Calculated properties

When CrIr5 (Cmmm) is calculated with MACE-MPA-0 (machine-learned potential) (remark: without LO-TO splitting), the top zone-centre optical mode is 219 1/cm.
When BeHgS2 (R3m) is calculated with DFT-PBEsol (remark: without LO-TO splitting), the top zone-centre optical mode is 589 1/cm.